First-principles data

Compound & Space group & Method & Calculated energy band gap [eV] \\
\hline
Heusler TaCo2Al & - & r2SCAN+SOC & 0.00 \\
Hf4Rh3Zn & I4/mmm & hybrid DFT (HSE06) & 0.00 \\